Calculated properties

Calculations on Ca on Al's site next to Zn on Al's site in wurtzite AlN (P63mc) (charge +1, spin 3/2, about Cs symmetry, nucleus: Al with 4 N at 1.86 to 1.90 Å, 1.9 Å from the atom with the most spin, mean of 2 alike, the lower in isotropic coupling's size of 2 such) with HSE06 (remark: a state with opposed spins is lower; the ground state is unsure; the isotropic part lacks core polarization) yield a ²⁷Al Fermi contact coupling A_iso of -9.21 MHz and a ²⁷Al dipolar hyperfine coupling b (A_∥ = a_iso + 2b) of 0.31 MHz.
Calculations on the Mg–N complex (MgAl–NO) in alpha-Al2O3 (charge 0, spin 1, about C1 symmetry, nucleus: Al with 5 O at 1.83 to 1.96 Å and 1 N at 1.93 Å, 1.93 Å from the atom with the most spin) with HSE06 (remark: the isotropic part lacks core polarization) yield a ²⁷Al Fermi contact coupling A_iso of -17.0 MHz and a ²⁷Al dipolar hyperfine coupling b (A_∥ = a_iso + 2b) of 2.06 MHz.